Computed values

ruthenium (0001) bearing a complete H adlayer in the fcc positions, C atom (in C6H16N, which has no bond to the surface; bonded to 2 H, N and C; one of 3 alike) of reacted NEt3 (turned into C6H16N (with H from the slab, with no bond to the surface)), coverage 0.99 × 10¹⁴ cm⁻² / r²SCAN ΔSCF on r²SCAN+rVV10 geometries (remark: not checked against measurements; other products may be lower) / initial-state part of the C 1s shift (relative to C bonded to 2 H, N and C in gaseous NEt3, after adding the adsorbate-free surface's work function) 3.19 eV
bare TiN(100), C atom (bonded to 3 H and N; one of 2 alike) of intact adsorbed HNMe2, coverage 0.86 per nm² / r²SCAN ΔSCF on r²SCAN+rVV10 geometries (remark: not checked against measurements) / initial-state part of the C 1s shift (relative to C bonded to 3 H and N in gaseous HNMe2, after adding the adsorbate-free surface's work function) 0.85 eV